Simulation summary

| Crystal | Case | Method | Remark | Result |
|---|---|---|---|---|
| an adlayer of NO on Co/Si-terminated CoSi(100) | 1.17 nm² cell | RPBE//rev-vdW-DF2 | not checked against measurements; the surface itself rearranges | adsorption energy per adsorbate averaged over the adlayer, 10.2 per square nanometre, negative if bound -1.16 eV |
| layer of Zn adatoms on the (111) surface of Ir | simulation cell of 1.03 nm² in the surface plane | r²SCAN+rVV10//rev-vdW-DF2 | not checked against measurements | adsorption energy per adsorbate averaged over the adlayer, 1.0 per square nanometre, negative if bound -2.25 eV; adsorption energy per adsorbate averaged over the adlayer, 15.5 per square nanometre, negative if bound -2.58 eV; adsorption energy per adsorbate averaged over the adlayer, 18.4 per square nanometre, negative if bound -2.27 eV |
| NH₃/Rh(111) | simulation cell of 1.01 nm² in the surface plane | RPBE//rev-vdW-DF2 | at best metastable in rev-vdW-DF2 | adsorption energy per adsorbate averaged over the adlayer, 7.9 per square nanometre, negative if bound 0.10 eV |
| layer of NO adsorbates on the mixed Sc–Si termination of ScSi(010) (axis convention c < a < b) | simulation cell of 1.16 nm² in the surface plane | optB88-vdW//rev-vdW-DF2 | not checked against measurements; the surface itself rearranges; the program warned about an electronic state | adsorption energy per adsorbate averaged over the adlayer, 3.4 per square nanometre, negative if bound -3.52 eV |
| NO adlayer on the Si/Ti-terminated C54-TiSi₂(131) surface (a < b < c) | simulation cell of 1.11 nm² in the surface plane | r²SCAN+rVV10//rev-vdW-DF2 | not checked against measurements | adsorption energy per adsorbate averaged over the adlayer, 0.9 per square nanometre, negative if bound -3.80 eV; adsorption energy per adsorbate averaged over the adlayer, 3.6 per square nanometre, negative if bound -3.41 eV; adsorption energy per adsorbate averaged over the adlayer, 5.4 per square nanometre, negative if bound -3.02 eV; adsorption energy per adsorbate averaged over the adlayer, 10.9 per square nanometre, negative if bound -2.26 eV |
| C₆H₆/Ru(101̄1) | simulation cell of 1.59 nm² in the surface plane | RPBE//rev-vdW-DF2 | not checked against measurements | adsorption energy per adsorbate averaged over the adlayer, 0.6 per square nanometre, negative if bound -0.87 eV; adsorption energy per adsorbate averaged over the adlayer, 1.3 per square nanometre, negative if bound -0.80 eV; adsorption energy per adsorbate averaged over the adlayer, 1.9 per square nanometre, negative if bound -0.69 eV; adsorption energy per adsorbate averaged over the adlayer, 2.5 per square nanometre, negative if bound -0.50 eV |
| NO/Mo(111) | simulation cell of 1.2 nm² in the surface plane | optB88-vdW//rev-vdW-DF2 | at best metastable in rev-vdW-DF2 | adsorption energy per adsorbate averaged over the adlayer, 6.7 per square nanometre, negative if bound -3.45 eV |
| an adlayer of CO on Si-terminated CoSi2(111) | 1.12 nm² cell | optB88-vdW//rev-vdW-DF2 | not checked against measurements | adsorption energy per adsorbate averaged over the adlayer, 12.6 per square nanometre, negative if bound -0.63 eV |
| PF₃ adsorbed on Al/Ni-terminated NiAl(110) | simulation cell of 0.94 nm² in the surface plane | RPBE//rev-vdW-DF2 | not checked against measurements | adsorption energy per adsorbate averaged over the adlayer, 1.1 per square nanometre, negative if bound -0.50 eV; adsorption energy per adsorbate averaged over the adlayer, 2.1 per square nanometre, negative if bound -0.47 eV; adsorption energy per adsorbate averaged over the adlayer, 3.2 per square nanometre, negative if bound -0.46 eV; adsorption energy per adsorbate averaged over the adlayer, 4.3 per square nanometre, negative if bound -0.43 eV; adsorption energy per adsorbate averaged over the adlayer, 5.3 per square nanometre, negative if bound -0.03 eV |
| NO overlayer on the Si-terminated (011) face of IrSi (b < a < c axis setting) | simulation cell of 1.57 nm² in the surface plane | rev-vdW-DF2 | not checked against measurements; the surface itself rearranges | adsorption energy per adsorbate averaged over the adlayer, 6.4 per square nanometre, negative if bound -1.69 eV; adsorption energy per adsorbate averaged over the adlayer, 7.6 per square nanometre, negative if bound -1.61 eV |
| adlayer of tmeda on Ni(111) | 1.32 nm² cell, tmeda: tetramethylethylenediamine | rev-vdW-DF2 | not checked against measurements | adsorption energy per adsorbate averaged over the adlayer, 0.8 per square nanometre, negative if bound -1.68 eV; adsorption energy per adsorbate averaged over the adlayer, 1.5 per square nanometre, negative if bound -1.44 eV; adsorption energy per adsorbate averaged over the adlayer, 2.3 per square nanometre, negative if bound -1.12 eV; adsorption energy per adsorbate averaged over the adlayer, 3.0 per square nanometre, negative if bound -0.98 eV |
| layer of surface-bound CO on a (110) slab of tetragonal MoSi₂ terminated by both Mo and Si atoms | simulation cell of 1.25 nm² in the surface plane | optB88-vdW//rev-vdW-DF2 | not checked against measurements | adsorption energy per adsorbate averaged over the adlayer, 0.8 per square nanometre, negative if bound -1.99 eV; adsorption energy per adsorbate averaged over the adlayer, 2.4 per square nanometre, negative if bound -2.01 eV; adsorption energy per adsorbate averaged over the adlayer, 5.6 per square nanometre, negative if bound -2.04 eV; adsorption energy per adsorbate averaged over the adlayer, 6.4 per square nanometre, negative if bound -1.86 eV; adsorption energy per adsorbate averaged over the adlayer, 8.0 per square nanometre, negative if bound -1.56 eV; adsorption energy per adsorbate averaged over the adlayer, 11.2 per square nanometre, negative if bound -1.17 eV |